Simulation summary

Li2SrGeS4 (I-42m) was studied in r²SCAN, where its upper limit of the phonon spectrum equals 450 cm^-1, its highest long-wavelength LO phonon frequency ω_LO equals 450 cm^-1, its average phonon frequency equals 233 cm^-1, its Debye characteristic temperature from the first moment of the phonon spectrum equals 446 K, its widest phononic band gap equals 71 cm^-1 and its energy of zero-point lattice vibrations equals 43.3 meV per atom.

B2 FeRh (Pm-3m) was studied in r²SCAN, where its upper limit of the phonon spectrum equals 274 cm^-1, its average phonon frequency equals 181 cm^-1, its Debye characteristic temperature from the first moment of the phonon spectrum equals 347 K, its widest phononic band gap equals 0 cm^-1, its energy of zero-point lattice vibrations equals 33.7 meV per atom and its c_V(298 K) equals 0.294 J/(g K).